Simulation summary

Compound; Case; Method; Remark; Result
Pca2_1 HfO2 (010) slab in vacuum (6 cation layers); polar axis ∥ c, 1 O_ads (peroxide)/26 Å² on each face; r²SCAN+rVV10; "not checked against measurements; the k-mesh can miss a band edge"; "ionisation energy (mean of both faces) 7.30 eV; electron affinity (mean of both faces) 2.91 eV; computed band gap (counting any surface states) 4.4 eV"
M-phase (P21/c) ZrO2 (011) film with 8 layers of metal ions and vacuum on both sides; pristine surfaces, ε_biaxial = +3%; r²SCAN+rVV10; "the same calculation in HSE06 missed its lab check; the k-mesh can miss a band edge"; ionisation energy (from the bulk band edge, mean of both faces) 6.20 eV
a free-standing (100) film of 6 cation layers cut from polar orthorhombic (Pca21) Hf0.5Zr0.5O2; polar axis c, Hf and Zr in alternate planes, with 2 HF taken up on each face per 26 Å² cell; r²SCAN+rVV10; "not checked against measurements; sensitive to the arrangement of H; the k-mesh can miss a band edge"; "ionisation energy (polarization's positive face) 7.60 eV; ionisation energy (polarization's negative face) 7.78 eV; electron affinity (polarization's positive face) 3.10 eV; electron affinity (polarization's negative face) 3.28 eV; computed band gap (counting any surface states) 4.5 eV"